DFT results

Calculations on CdZnO2 (P3m1) (+2.25% biaxial strain in the (0001) plane) with DFT (PBE) (remark: without LO-TO splitting) yield a highest optical phonon frequency at Γ of 490 cm-1.